{"formula": "Cr-doped rocksalt AlN with 41.7% of the cation sites substituted", "case": "no applied stress, one SQS realization with cell contents Al28Cr20N48", "xc": "r2SCAN+rVV10", "remark": "an electronic state is unsure", "V/N_cation [Å3]": 17.20, "total spin moment of the supercell, FM-initialized [μ_B]": 60}
{"formula": "charge-compensated Ca-doped tetragonal Hf0.5Zr0.5O2 (P42/nmc) with Ca on 3.12% of cation sites and vacancies on 1.56% of O sites", "case": "Zr16Hf15CaO63 SQS supercell, one configuration, matched to the polar phase's (111) plane at +1% biaxial strain, own lowest-energy orientation", "xc": "r2SCAN+rVV10", "V/N_cation [Å3]": 33.61, "σ_in-plane, mean (+ tensile, − compressive) [GPa]": 1.0}
{"formula": "wurtzite AlN with Zn on 33.3% of the cation sites and Ta on 16.7% of the cation sites", "case": "stress-free, one quasi-random Al24Zn16Ta8N48 cell", "xc": "r2SCAN+rVV10", "V/N_cation [Å3]": 22.79, "lattice constant ratio (c/a)": 1.567, "average internal cell parameter u, in units of c": 0.3882}
{"formula": "AlN (wurtzite), Y content 4.17% of cation sites", "case": "zero stress, single Al46Y2N48 SQS, lowest-energy unconstrained switching path found, 48 f.u. reversed", "xc": "r2SCAN+rVV10", "volume per cation at the transition state [Å3]": 21.68, "c/a ratio in the transition-state geometry": 1.616, "computed electronic band gap (at the transition state) [eV]": 4.13}